Calculated properties

| Compound | Theory | Length of the newly formed Ge–F bond in the first product [Å] | Ge–F Mayer bond order in the first product (new bond) | Hirshfeld charge of Ge in the first product [e] | Si-Cl bond length in the second product (bond formed by the reaction) [Å] | Mayer bond order (MBO) of the newly formed Si–Cl bond in the second product | q(Si) (Hirshfeld, second product) [e] |
|---|---|---|---|---|---|---|---|
| GeCl4 + SiF4 → GeCl3F + SiClF3 (gas-phase ligand exchange) | ωB97X-D3(BJ) | 1.71 | 1.02 | 0.49 | 2.00 | 1.28 | 0.59 |